crystal & theory & remark & E$_{TS}$ − E$_{IS}$, with the reactants adsorbed separately as the initial state [eV] \\
\hline
the reaction Al(CH3)3* + RuCl4* → Al(CH3)3Cl* + RuCl3* on Ru(0001) & rev-vdW-DF2 & this method missed its lab check; only an estimate, as no saddle converged & 0.18 \\